Compound; Space group; Functional; Remark; Mixing enthalpy with respect to R32 Ag3AuSe2 and R32 Ag3AuTe2 [meV/atom]
Au2Ag6TeSe3; R3; r²SCAN+D4; doubtful: it includes the strain energy of another functional's geometry; 1.420